First-principles data

compound	system	method	remark	isotropic component of the ¹⁷⁷Hf hyperfine tensor [MHz]	axial part (A∥ − A_iso)/2 of the ¹⁷⁷Hf hyperfine tensor [MHz]
monoclinic hafnium oxide	complex of an Y substitutional on Hf and a Nb substitutional on Hf, charge -1, spin 1/2, about C1 symmetry, nucleus: Hf with 7 O at 2.01 to 2.28 Å, 3.4 Å from the atom with the most spin	HSE06	hardly checked against measurements for such a metal; the isotropic part lacks core polarization	5.84	0.50